beta-SnSe
functional: r2SCAN+rVV10
formation energy from the elements: -0.46 eV per atom
observed: formation enthalpy -94.5 kJ/mol (β, 298 K)

HgSnSCl2 (Cmcm)
functional: r²SCAN
formation energy from the elements: -0.76 eV per atom

Y5Pd14 (C2/m)
functional: r²SCAN
formation energy from the elements: -0.85 eV per atom

Pr2AlO3N (Immm)
functional: r²SCAN
formation energy from the elements: -2.94 eV per atom

TiTaPb (P4/nmm)
functional: r²SCAN
formation energy from the elements: 0.04 eV per atom

In3Te4 (R-3m)
functional: r2SCAN+rVV10
formation energy from the elements: -0.40 eV per atom

Pd15S2 (R-3)
functional: r²SCAN
formation energy from the elements: -0.11 eV per atom

YCoAl (Imma)
functional: r²SCAN
formation energy from the elements: -0.33 eV per atom

Sr32Mg15SiP32 (Cm)
functional: LAK
formation energy from the elements: -1.15 eV per atom

BaMg27B48 (P-62m)
functional: r²SCAN
formation energy from the elements: -0.16 eV per atom

NaSr2I5 (Pbam)
functional: HSE06+D3
formation energy from the elements: -1.78 eV per atom

KGaH3 (P21/c)
functional: r²SCAN
formation energy from the elements: -0.26 eV per atom